Simulation summary

trilead tetraoxide (space group Pbam, No. 55), biaxial ε∥ = +1%, (001) plane / optB88-vdW / electron band mass: 0.52 m0
C3H3N7S3 (space group P-1, No. 2) / rVV10 (remark: doubtful) / electron band mass: 1.26 m0